First-principles data

Task: estimate the PET-OMat-S (machine-learned potential) result for Hf2ZrTa3Cu2 (space group I4mm).
Answer: energy of formation 0.1 eV/atom

Task: estimate the GGA-PBEsol result for BaSrCa2P2O (space group #107).
Answer: energy of formation -1.7 eV/atom

Task: estimate the GGA-PBEsol result for ZrW3O8 (space group #1).
Answer: energy of formation -2.1 eV/atom

Task: estimate the HSE result for Mg2EuAs2 (space group P-3m1).
Answer: energy of formation -1.1 eV/atom

Q: What does r2SCAN+D3(BJ) give for SiSbSe3 (space group R-3)?
A: The energy of formation is -0.4 eV/atom.

Task: estimate the PBEsol+D3(BJ) result for Ga2Al3PBi4 (space group #160).
Answer: energy of formation 0.1 eV/atom

Task: estimate the GGA-PBEsol result for Ru2AgCu3 (space group #38).
Answer: energy of formation 0.5 eV/atom

Q: What does OFR2 give for ordered Mg0.5Cd0.25Zn0.25S (space group #38)?
A: The energy of formation is -1.1 eV/atom.

Task: estimate the r2SCAN+SOC result for BaLiCuSi (space group #160).
Answer: energy of formation -0.3 eV/atom

Task: estimate the GGA-PBEsol result for Li2LaAlO4 (space group #121).
Answer: energy of formation -2.8 eV/atom

Task: estimate the rVV10 result for Pt2S2SeTe (space group P3m1).
Answer: energy of formation -0.3 eV/atom

Task: estimate the MACE-MPA-0 (machine-learned potential) result for perovskite BiInO3 (space group #33).
Answer: energy of formation -1.5 eV/atom

Task: estimate the GGA-PBEsol result for ordered Hf1.5Ti0.5Ge (space group #42).
Answer: energy of formation -0.7 eV/atom

Q: What does GGA-PBEsol give for ordered CdSiP1.5Sb0.5 (space group #5)?
A: The energy of formation is -0.1 eV/atom.

Task: estimate the LDA result for K3TeO3F3 (space group #146) (remark: doubtful: it includes the strain energy of another functional's geometry).
Answer: energy of formation -2.2 eV/atom

Task: estimate the GAM result for RbAlSi (space group #187).
Answer: energy of formation 0.4 eV/atom